DFT results

## barium cerium oxide (space group Imma), holes
HSE06 + spin-orbit coupling results
S (600 K, doping 1e+18 cm⁻³): 704 μV/K
S (600 K, doping 1e+19 cm⁻³): 507 μV/K
S (600 K, doping 1e+20 cm⁻³): 318 μV/K
S (600 K, doping 1e+21 cm⁻³): 167 μV/K

## Na3OsO4(OH)2 (space group P21/m)
DFT-r2SCAN results
E$_{coh}$ (SOC): 4.19 eV per atom

## cuprous nitride (space group Pm$\bar{3}$m)
DFT-r2SCAN results
Frohlich mass (hole): 0.54 mₑ
electron Fröhlich mass: 0.27 mₑ

## CaIr$_{2}$O$_{6}$ (space group P$\bar{3}$1m)
DFT-r2SCAN results
computed E$_{gap}$: 0.47 eV

## bismuth zinc oxyborate (space group Pba2)
DFT-r2SCAN results
high-frequency dielectric constant ε$_{∞}$: 4.27
ionic permittivity: 15.5
index of refraction: 2.07
birefringence magnitude: 0.069
sub-bandgap reflectance: 0.121
electronic part of the polarisability (α$_{el}$): 18.2 Å³ per formula unit

## BaIn$_{2}$O$_{4}$ (space group P2$_{1}$/m)
DFT-r2SCAN results
phonon cut-off frequency ν$_{max}$: 574 1/cm
highest zone-centre LO frequency: 550 1/cm
centroid of the phonon DOS: 283 1/cm
Debye temperature from the first moment of the phonon density of states: 543 K
maximum phonon gap width Δω$_{max}$: 0 1/cm
zero-point energy: 52.7 meV atom⁻¹

## Mg$_{3}$MnN$_{4}$ (space group Pmn2$_{1}$), 600 K
DFT-r2SCAN results
lattice thermal conductivity (k$_{L}$): 10 W/m·K
isotopically pure κ$_{ph}$: 10 W/m·K
lattice contribution to the thermal conductivity with 100 nm grains: 7.4 W/m·K
lattice heat diffusivity: 3.3 mm²/s
isochoric heat capacity Cv: 3.15 MJ/(m³ K)
anharmonic phonon line width in % of frequency (heat-capacity-weighted average): 2.4

## C6H15NO8 (space group P21)
r2SCAN and r2SCAN+rVV10 results
high-frequency dielectric constant ε$_{∞}$: 2.40
ionic permittivity: 1.99
index of refraction: 1.55
birefringence magnitude: 0.081
sub-bandgap reflectance: 0.046
electronic part of the polarisability (α$_{el}$): 18.0 Å³ per formula unit